1. diamond cubic elemental silicon, O in an interstitial position complexed with C in an interstitial position (O_i–C_i), charge +1, spin 1/2, about Cs symmetry, nucleus: C with 3 Si at 1.79 to 1.82 Å, part of the defect and with the most spin: HSE06 (remark: sensitive to the k-mesh) N↑ − N↓ in the atom's Voronoi cell 0.539 electrons, site-projected net spin of s character (PAW sphere) 0.016 electrons, spin-up minus spin-down p occupation in the atom's PAW sphere 0.270 electrons
2. beta-Si3N4 in P63/m, Si on N's site next to interstitial H, charge +1, spin 1/2, on the N site with 3 Si at a mean 1.74 Å, about Cs symmetry, nucleus: Si with 1 H at 1.47 Å and 3 Si at 2.19 to 2.36 Å, part of the defect and with the most spin: HSE06 (remark: this charge is never the stable one) N↑ − N↓ in the atom's Voronoi cell 0.379 electrons, site-projected net spin of s character (PAW sphere) 0.033 electrons, spin-up minus spin-down p occupation in the atom's PAW sphere 0.176 electrons, integrated d spin density inside the atomic PAW sphere 0.007 electrons
3. baddeleyite-type hafnium(IV) oxide, H in an interstitial position complexed with the O vacancy (H_i–V_O), charge -2, spin 1/2, on the O site with 4 Hf at a mean 2.20 Å, about C1 symmetry, nucleus: Hf with 6 O at 2.06 to 2.26 Å, 3.38 Å from the atom with the most spin: r2SCAN on HSE06 geometries N↑ − N↓ in the atom's Voronoi cell 0.124 electrons
4. 3C-carborundum in #216, H in an interstitial position (H_i), 3C polytype, charge 0, spin 1/2, about Cs symmetry, nucleus: C with 1 H at 1.08 Å and 3 Si at 1.87 Å, 2.74 Å from the atom with the most spin: r2SCAN on HSE06 geometries (remark: this charge is never the stable one; the cell is far too small for this state) N↑ − N↓ in the atom's Voronoi cell 0.015 electrons
5. alpha-quartz SiO2 in P3221, interstitial Fe, charge +2, spin 2, about C1 symmetry, nucleus: Si with 4 O at 1.60 to 1.68 Å, 3.6 Å from the atom with the most spin: r2SCAN on HSE06 geometries N↑ − N↓ in the atom's Voronoi cell 0.003 electrons
6. Si2N2O in Cmc21, F on O's site next to a vacancy of N, charge -1, spin 1/2, about C1 symmetry, nucleus: Si with 1 F at 1.68 Å, 2 N at 1.82 Å and 1 Si at 2.51 Å, with the most spin: HSE06 N↑ − N↓ in the atom's Voronoi cell 0.294 electrons, site-projected net spin of s character (PAW sphere) 0.029 electrons, spin-up minus spin-down p occupation in the atom's PAW sphere 0.067 electrons, integrated d spin density inside the atomic PAW sphere 0.023 electrons
7. wurtzite gallium mononitride, Ni in an interstitial position (Ni_i), charge +2, spin 1, about C3v symmetry, nucleus: Ga with 4 N at 1.91 to 2.01 Å and 1 Ni at 2.63 Å, 2.63 Å from the atom with the most spin, mean of 3 alike: HSE06 N↑ − N↓ in the atom's Voronoi cell -0.002 electrons, site-projected net spin of s character (PAW sphere) -0.001 electrons, spin-up minus spin-down p occupation in the atom's PAW sphere -0.001 electrons, integrated d spin density inside the atomic PAW sphere 0.001 electrons